First-principles data

When TlPt$_2$Se$_3$ in P$\bar{3}$m1, No. 164 is calculated with r2SCAN + spin-orbit coupling (remark: The undoped crystal's own electrons and holes change the coefficient by 10 μV/K or more up to 10¹⁸ per cm³ at 600 K and up to 10¹⁹ at 900 K, and the second set's often at heavier doping and lower temperature too. Those values hang on the gap, and on giving electrons and holes the same relaxation time. r2SCAN usually makes a gap too narrow. HSE06 gives these bands a gap of 0.92 eV), the Seebeck coefficient S of the undoped material at 600 K is 56 uV/K and the Seebeck coefficient S of the undoped material at 900 K is 22 uV/K. We ran r2SCAN and r2SCAN+rVV10 on BaErCuSe$_3$ in Cmcm, No. 63 and found that its static k value is 14. We ran r2SCAN and r2SCAN+rVV10 on C$_{10}$H$_{12}$Nd$_2$O$_{14}$ in P$\bar{1}$, No. 2 and found that its highest LO frequency of the IR-active modes is 3485 cm⁻¹. We ran r²SCAN on La$_3$BiO$_3$ in C2/m, No. 12 (at 300 K) and found that its frequency at 50% cumulative lattice thermal conductivity for 100 nm grains is 50 cm⁻¹ and its frequency at 90% cumulative lattice thermal conductivity for 100 nm grains is 150 cm⁻¹. When Bi$_4$V$_2$O$_{11}$ in Cm, No. 8 is calculated with r²SCAN, the ε$_{inf}$ is 5.14, the lattice contribution to the permittivity ε$_{latt}$ is 19.8, the index of refraction is 2.27, the Δn is 0.101, the reflectivity below the band gap is 0.150 and the electronic polarisability is 35.5 Å³ per formula unit. When Bi2VO5.5 (alloy) is measured, the refractive index is 2.4 (film, at 532 nm). We ran r2SCAN + spin-orbit coupling on InTeSe$_3$ in P2$_1$/m, No. 11 (remark: The undoped crystal's own electrons and holes change the coefficient by 10 μV/K or more up to 10²¹ per cm³ at 300 K, up to 10²¹ at 600 K and up to 10²¹ at 900 K, and the second set's often at heavier doping and lower temperature too. Those values hang on the overlap, and on giving electrons and holes the same relaxation time. r2SCAN can close a real gap. HSE06 gives these bands no gap) and found that its n$_i$(300 K) is 2.4e+20 cm^-3, its n$_i$(600 K) is 2.7e+20 cm^-3 and its n$_i$(900 K) is 3.3e+20 cm^-3. We ran r2SCAN+U on CoZrSbO6 in P42nm and found that its vibrational free energy at 50 K is 69 meV per atom, its vibrational free energy at 100 K is 68 meV per atom, its vibrational free energy at 200 K is 60 meV per atom, its vibrational free energy at 298 K is 45 meV per atom, its vibrational free energy at 600 K is -36 meV per atom and its vibrational free energy at 1000 K is -198 meV per atom. We ran HSE06 + spin-orbit coupling on mobile electrons in 6H-perovskite Ba$_3$CaSb$_2$O$_9$ and found that its Seebeck coefficient (1e+18 cm⁻³ doping, 900 K) is -529 uV/K, its Seebeck coefficient (1e+19 cm⁻³ doping, 900 K) is -332 uV/K and its Seebeck coefficient (1e+20 cm⁻³ doping, 900 K) is -150 uV/K. When HgO in P3221 (at 300 K) is calculated with r2SCAN+rVV10, the median free path of the heat carriers is 6.0 nm, the median group velocity of heat-carrying phonons is 1.1 km/s and the median lifetime of heat-carrying phonons is 5.9 ps. We ran r²SCAN on SrSi$_2$O$_5$ in Cmce, No. 64 and found that its rms atomic displacement of strontium per Cartesian direction at 298 K is 0.079 Å, its rms atomic displacement of silicon per Cartesian direction at 298 K is 0.057 Å and its rms atomic displacement of oxygen per Cartesian direction at 298 K is 0.068 Å. When Hf$_2$ZrC$_2$ in R$\bar{3}$m, No. 166 is calculated with r²SCAN, the vibrational free energy at 50 K is 59 meV per atom, the vibrational free energy at 100 K is 57 meV per atom, the vibrational free energy at 200 K is 46 meV per atom, the vibrational free energy at 298 K is 26 meV per atom, the vibrational free energy at 600 K is -71 meV per atom and the vibrational free energy at 1000 K is -256 meV per atom. When SrMg5Bi4 in P-3m1 is calculated with r2SCAN + spin-orbit coupling (remark: The undoped crystal's own electrons and holes change the coefficient by 10 μV/K or more up to 10¹⁹ per cm³ at 300 K, up to 10²⁰ at 600 K and up to 10²⁰ at 900 K, and the second set's often at heavier doping and lower temperature too. Those values, of which some even have their sign reversed, hang on the gap, and on giving electrons and holes the same relaxation time. r2SCAN usually makes a gap too narrow. HSE06 gives these bands no gap), the n$_i$(300 K) is 2.8e+18 cm^-3, the n$_i$(600 K) is 1.8e+19 cm^-3 and the n$_i$(900 K) is 4.4e+19 cm^-3. When GaTaO$_4$ in Pnc2, No. 30 is calculated with r²SCAN (remark: signs depend on the cell's orientation), the r$_{33}$ is 5.19 pm/V, the r$_{51}$ is 2.06 pm/V, the r$_{42}$ is 1.89 pm/V, the r$_{13}$ is 1.89 pm/V and the r$_{23}$ is 1.12 pm/V. We ran r²SCAN on La$_2$ScCrS$_6$ in P2$_1$/c, No. 14 and found that its vibrational free energy at 50 K is 37 meV per atom, its vibrational free energy at 100 K is 34 meV per atom, its vibrational free energy at 200 K is 18 meV per atom, its vibrational free energy at 298 K is -8 meV per atom, its vibrational free energy at 600 K is -129 meV per atom and its vibrational free energy at 1000 K is -350 meV per atom. When electrons in Al2SiO in I-42d is calculated with r2SCAN + spin-orbit coupling (remark: The undoped crystal's own electrons and holes change the coefficient by 10 μV/K or more up to 10²⁰ per cm³ at 300 K, up to 10²⁰ at 600 K and up to 10²⁰ at 900 K, and the second set's often at heavier doping and lower temperature too. Those values, of which some even have their sign reversed, hang on the overlap, and on giving electrons and holes the same relaxation time. r2SCAN can close a real gap. HSE06 gives these bands no gap), the Seebeck coefficient (1e+18 cm⁻³ doping, 900 K) is 27 uV/K, the Seebeck coefficient (1e+19 cm⁻³ doping, 900 K) is 26 uV/K, the Seebeck coefficient (1e+20 cm⁻³ doping, 900 K) is 14 uV/K and the Seebeck coefficient (1e+21 cm⁻³ doping, 900 K) is -45 uV/K. When LaB$_2$O$_4$F in Pbca, No. 61 is calculated with r²SCAN, the highest LO frequency of the IR-active modes is 1582 cm⁻¹.